At the HSE06 on r2SCAN geometries level, an O atom (of a hydroxyl; neighbours Ga at 1.91 Å (which has 4 O), Ga at 1.95 Å (4 O); H at 0.993 Å; 0.99 Å from the defect) at interstitial H (charge +1; as a hydroxyl; nearest metals Ga at 2.4 Å, Ga at 2.5 Å, Ga at 2.5 Å, Ga at 2.7 Å and In at 3.2 Å) in amorphous In-Ga-Zn oxide (In:Ga:Zn = 1:3:2) (remark: such values missed their lab check; a learned potential made the glass) shows a ¹⁷O QCC (C_Q) of 6.69 MHz and an electric-field-gradient (EFG) asymmetry η of 0.34.

According to HSE06 on r2SCAN geometries, an O atom (bonded to 1 In, 1 Ga and 2 Zn; 2.93 Å from the defect) at an O vacancy holding one H (charge +1; as H on metal; the missing O was bonded to 2 In, 1 Ga and 1 Zn; nearest metals Ga at 1.6 Å, Zn at 2.0 Å, In at 2.2 Å, In at 2.6 Å and Zn at 3.3 Å) in non-crystalline InGaZnO₄ formed by cooling at 3 kelvin per picosecond (remark: such values missed their lab check; a learned potential made the glass) has a ¹⁷O QCC (C_Q) of -3.92 MHz.

At the HSE06 on r2SCAN geometries level, an O atom (bonded to 1 In and 3 Zn at 1.93 to 2.11 Å) in amorphous In-Ga-Zn oxide (In:Ga:Zn = 2:1:3) (defect-free, quenched sample 2) (remark: such values missed their lab check; a learned potential made the glass) shows a ¹⁷O QCC (C_Q) of -3.05 MHz.

At the r²SCAN level, an O atom (bonded to 1 In and 3 Zn; 3.71 Å from the defect) at interstitial H (charge -1; as a hydroxyl; nearest metals Zn at 2.3 Å, Zn at 2.5 Å, Zn at 2.6 Å, In at 2.7 Å and Zn at 3.0 Å) in amorphous InZnO_x (In/Zn = 1/3) (remark: such values missed their lab check; a learned potential made the glass; it may ionize in a larger cell; metals trap two of the electrons, and in HSE06 such forms are almost never as stable as charge +1) shows a ¹⁷O QCC (C_Q) of -1.79 MHz and an electric-field-gradient (EFG) asymmetry η of 0.32.

At the LAK on r2SCAN geometries level, an O atom (bonded to 2 In and 1 Ga at 1.84 to 2.18 Å) in amorphous InGaO_x (In/Ga = 3/1) (defect-free quenched configuration #3) (remark: such values missed their lab check; a learned potential made the glass) shows a ¹⁷O QCC (C_Q) of 4.20 MHz.

According to r²SCAN, an O atom (bonded to 2 Ga and 1 Zn; 3.22 Å from the defect) at an O vacancy (charge +2; the missing O was bonded to 3 Ga; nearest metals Ga at 2.5 Å, Ga at 2.6 Å, Ga at 2.8 Å, Zn at 3.5 Å and Ga at 3.6 Å) in amorphous 1:2:1 indium-gallium-zinc oxide (remark: such values missed their lab check; a learned potential made the glass; includes a lasting rearrangement of the glass) has a ¹⁷O QCC (C_Q) of 5.93 MHz and an electric-field-gradient (EFG) asymmetry η of 0.51.

According to LAK on r2SCAN geometries, an O atom (bonded to 1 In and 3 Zn; 3.14 Å from the defect) at interstitial H (charge -1; as H on metal; nearest metals In at 1.8 Å, In at 2.0 Å, Zn at 3.0 Å, Zn at 3.0 Å and Zn at 3.2 Å) in amorphous 1:1:4 indium-gallium-zinc oxide (remark: such values missed their lab check; a learned potential made the glass; usually not the lowest form at this charge; includes a lasting rearrangement of the glass) has a ¹⁷O QCC (C_Q) of 1.70 MHz.

According to LAK on r2SCAN geometries, an O atom (bonded to 2 In and 2 Zn; 2.73 Å from the defect) at interstitial H (charge -1; as H on metal; nearest metals Zn at 1.6 Å, In at 1.9 Å, In at 2.4 Å, In at 3.1 Å and In at 3.2 Å) in amorphous 4:2:3 indium-gallium-zinc oxide (remark: such values missed their lab check; a learned potential made the glass; usually not the lowest form at this charge; includes a lasting rearrangement of the glass) has a ¹⁷O QCC (C_Q) of 2.78 MHz.

At the r2SCAN with semicore states level, an O atom (bonded to 1 In, 1 Ga and 1 Zn at 1.86 to 2.29 Å) in amorphous 2:1:1 indium-gallium-zinc oxide (defect-free quenched configuration #7) (remark: such values missed their lab check; a learned potential made the glass) shows a ¹⁷O QCC (C_Q) of 4.87 MHz.

According to r2SCAN with semicore states, an O atom (bonded to 4 In and 1 Zn at 2.24 to 2.38 Å) in amorphous 3:1:1 indium-gallium-zinc oxide (defect-free quenched configuration #3) (remark: such values missed their lab check; a learned potential made the glass) has a ¹⁷O QCC (C_Q) of -2.93 MHz.

At the r²SCAN level, an O atom (bonded to 3 In and 1 Ga at 1.94 to 2.27 Å) in amorphous InGaO_x (In/Ga = 1/2) (defect-free quenched configuration #2) (remark: such values missed their lab check; a learned potential made the glass) shows a ¹⁷O QCC (C_Q) of -2.19 MHz and an electric-field-gradient (EFG) asymmetry η of 0.82.

At the LAK on r2SCAN geometries level, an O atom (bonded to 3 Ga; 2.91 Å from the defect) at an O vacancy holding one H (charge +1; as H on metal; the missing O was bonded to 3 Ga; nearest metals Ga at 1.7 Å, Ga at 2.0 Å, Ga at 2.0 Å, Ga at 2.9 Å and Ga at 3.1 Å) in Ga₂O₃ in the amorphous state (remark: such values missed their lab check; a learned potential made the glass) shows a ¹⁷O QCC (C_Q) of 5.19 MHz.

According to LAK on r2SCAN geometries, an O atom (bonded to 1 In and 2 Ga; 3.38 Å from the defect) at interstitial H (charge -1; as H on metal; nearest metals Ga at 1.6 Å, Ga at 2.2 Å, Ga at 3.2 Å, Ga at 3.3 Å and In at 3.4 Å) in amorphous 1:4:1 indium-gallium-zinc oxide (remark: such values missed their lab check; a learned potential made the glass; usually not the lowest form at this charge; includes a lasting rearrangement of the glass) has a ¹⁷O QCC (C_Q) of 5.10 MHz.

At the HSE06 on r2SCAN geometries level, an O atom (bonded to 4 In at 2.12 to 2.24 Å) in amorphous 4:1:1 indium-gallium-zinc oxide (defect-free quenched configuration #3) (remark: such values missed their lab check; a learned potential made the glass) shows a ¹⁷O QCC (C_Q) of 1.86 MHz.

According to r²SCAN, an O atom (bonded to 3 Ga; 3.00 Å from the defect) at interstitial H (charge +1; as a hydroxyl; nearest metals Ga at 2.3 Å, Ga at 2.3 Å, Ga at 2.5 Å, Ga at 2.9 Å and In at 3.2 Å) in amorphous InGaO_x (In/Ga = 1/1) (remark: such values missed their lab check; a learned potential made the glass) has a ¹⁷O QCC (C_Q) of 5.06 MHz and an electric-field-gradient (EFG) asymmetry η of 0.24.

According to r²SCAN, an O atom (bonded to 1 In and 3 Zn; 2.88 Å from the defect) at an O vacancy holding two H (charge 0; as two H on metals; the missing O was bonded to 1 In and 3 Zn; nearest metals Zn at 2.0 Å, Zn at 2.1 Å, In at 2.4 Å, Zn at 2.6 Å and Zn at 2.6 Å) in amorphous InZnO_x (In/Zn = 1/5) (remark: such values missed their lab check; a learned potential made the glass) has a ¹⁷O QCC (C_Q) of -3.49 MHz and an electric-field-gradient (EFG) asymmetry η of 0.81.